[r2SCAN] Co_Al substitution at the CSL Σ9 (221)[1-10] symmetric tilt boundary in NiAl (CsCl structure), solute on the Al site 2.3 Å away from the interface plane, boundary area of 0.74 nm² per solute atom (remark: not checked against measurements): segregation energy relative to a substitutional site in bulk NiAl (negative = favorable segregation) = -0.07 eV